DFT results

Task: estimate the r2SCAN result for the (100) surface of forsterite (Mg2SiO4) (space group Pnma) (ending in Mg over 2 O).
Answer: Δz of surface Mg (positive away from the slab center) -0.40 Å

Task: estimate the r2SCAN result for a neutral Si vacancy in LaScSi (space group I4/mmm) (Si-rich).
Answer: defect formation energy 2.93 eV